When tetragonal IrRuLaB2 (space group I-4m2, tetragonal) is calculated with HSE06, the elastic stiffness constant C33 is 190.4 GPa, the elastic stiffness constant C44 is 38.51 GPa, the ν_H is 0.249, the polycrystalline longitudinal sound velocity is 5.012 km/s, the transverse wave speed c_T in a polycrystalline solid is 2.899 km/s and the θ_D from the mean sound velocity is 382.8 K.
When trigonal IrFeSrSe6 (space group P312, trigonal) is calculated with HSE06 (remark: doubtful), the Hill shear modulus is 22.62 GPa, the VRH Young's modulus is 60.62 GPa, the elastic stiffness constant C11 is 103.9 GPa, the elastic stiffness constant C12 is 51.91 GPa, the elastic stiffness constant C13 is 34.31 GPa and the elastic stiffness constant C33 is 119.1 GPa.
When NaLiZnSe2 (space group P3m1) is calculated with HSE06, the calculated energy gap is 2.2 eV.
When CrCdAlF6 (space group P312) is calculated with r2SCAN+rVV10 (remark: doubtful: it relaxed to a cell whose proportions differ from the given one's by over 8%), the enthalpy of formation is -2.4 eV atom⁻¹.
We ran r2SCAN+D3(BJ) on AgBO2 (space group C2/c) and found that its calculated energy gap is 2.0 eV.
We ran MACE-MPA-0 (machine-learned potential) on La2CoRh2Ni (space group C2/m) (-0.8% uniaxial strain along [010]) and found that its lowest Γ-point phonon frequency excluding acoustic modes (imaginary reported as negative) is 72.91 1/cm.
We ran HSE06 on monoclinic Ti2RuHfN2 (space group Pm, monoclinic) and found that its enthalpy of formation is -1.0 eV atom⁻¹.
When orthorhombic Li5RbH4At2 (space group C222, orthorhombic) is calculated with PET-MAD-S 1.6 (machine-learned potential) (remark: without LO-TO splitting), the highest Γ-point phonon frequency is 917 1/cm.
When NbRu2Cu (space group P4/mmm) is calculated with r2SCAN, the a-axis length is 3.931 angstrom, the lattice parameter c is 3.623 angstrom, the density ρ is 10.64 g/cm³ and the mean nearest-neighbour distance is 2.673 angstrom.
We ran DD-r2SCANH on tetragonal YSbO2F2 (space group P-4m2, tetragonal) and found that its calculated smallest direct gap is 4.209 eV and its median energy of optical transitions is 8.521 eV.
We ran LDA on Sb2OSeS (space group P1) and found that its compression modulus is 34 GPa.
We ran PET-OMat-S (machine-learned potential) on Ti2RuSi2 (space group P4/mbm) and found that its compression modulus is 168 GPa.
We ran PET-OMat-S (machine-learned potential) on hexagonal CdZnLa (space group P63/mmc, hexagonal) and found that its enthalpy of formation is -0.3 eV atom⁻¹.
When monoclinic AlGa3AsSb3 (space group Cm, monoclinic) is calculated with PBEsol+D3(BJ) (remark: doubtful: it includes the strain energy of another functional's geometry), the enthalpy of formation is -0.1 eV atom⁻¹.
When FeSi-type AlPt (+1.5% shear strain between [110] and [001]) is calculated with LDA (VWN), the DOS near E_F (about ±0.2 eV) is 0.209 states/eV per atom.
When monoclinic HgSnSrO2Cl2 (space group Cm, monoclinic) is calculated with MACE-MPA-0 (machine-learned potential), the enthalpy of formation is -1.7 eV atom⁻¹.